PBEsol on HSE06 geometries gives interstitial H (charge +1; 3.8 Å into the amorphous GeO2 from the interface; nearest its centre are H at 0.0 Å, O at 1.0 Å and O at 1.8 Å) in a stack of GeO2-covered Ge(001) (remark: atoms' shifts narrowly missed their lab check; one small model of the interface) an initial-state Ge 2p binding-energy shift caused by the defect (one atom 3.5 Å from the defect's centre) of 0.52 eV, an initial-state O 1s binding-energy shift caused by the defect (one atom 3.6 Å from the defect's centre, the lower in value of 2 sorts there) of 0.77 eV and an initial-state O 1s binding-energy shift caused by the defect (one atom 3.6 Å from the defect's centre, the higher in value of 2 sorts there) of 0.83 eV.